First-principles data

zinc-blende technetium mononitride was studied in GGA-PBEsol (remark: doubtful: it includes the strain energy of another functional's geometry), where its energy relative to the NiAs type structure equals 70.65 meV/atom. Within GGA-PBE, wurtzite gallium monoarsenide is found to have an energy relative to the NiAs type structure of -342.1 meV/atom.